DFT (PBEsol) gives scheelite-type CaMoO4 [I41/a] (+6.75% shear strain between [110] and [001]) (remark: doubtful) a hole conductivity effective mass (directional harmonic mean) of 2.116 m₀.

r2SCAN meta-GGA gives NbVO5 [#9] (uniaxial [010] strain of +2%) a hole conductivity effective mass (directional harmonic mean) of 2.329 m₀, a strain energy per atom of 1.996 meV per atom and an axial stress under uniaxial loading (tensile positive) of 3.120 GPa.